First-principles data

Calculations on a substitutional Cu impurity at the Zr site (CuZr) in ordered Hf0.5Zr0.5O2 in Cmmm with r²SCAN with HSE06 band edges (remark: this method missed its lab check on levels) yield a ZPL (e⁻ capture at q = -1) of 3.35 eV, a relaxation energy for electron capture in charge state -1 of 0.86 eV, a ⟨ħω⟩ (e⁻ capture, initial q = -1) of 67 meV, a lower-bound estimate of the Huang–Rhys parameter S for electron trapping in charge state -1 of 12.8, a classical NMP barrier (e⁻ capture, initial charge state -1) of 1.82 eV and a 300 K emission peak width (FWHM) for capture of a CBM electron by the -1 charge state of 0.61 eV.